Calculated properties

Within DFT (r2SCAN), B1 RbCl is found to have a calculated energy band gap of 5.66 eV. Experiment gives it a band gap of 8.2 eV (NaCl type).

MoPd₃ in I4/mmm was studied in DFT (PBEsol), where its calculated energy band gap equals 0.00 eV.

Within rSCAN, 2H-ZnS (-0.75% biaxial strain in the (0001) plane) is found to have a calculated energy band gap of 2.80 eV. When unstrained ZnS (2H, P63mc) is measured, the band gap is 3.91 eV (2 K, gap at Gamma).

CsK₂Bi in Fm-3m was studied in PBE0@PBE, where its calculated energy band gap equals 1.50 eV.